Calculated properties

Compound & Symmetry & System & Theory & Heat of solution of Pd [eV] & Heat of solution of Pd at saturation [eV] & Change of volume by one atom of Pd [Å³] \\
\hline
tetragonal W$_{8}$Cr & I4/mmm, tetragonal & Pd at infinite dilution & r²SCAN & 1.07 & 1.37 & 3.4 \\
orthorhombic TaVB$_{3}$ & Cmcm, orthorhombic & Pd at infinite dilution & r²SCAN & 1.01 & 1.25 & 2.8 \\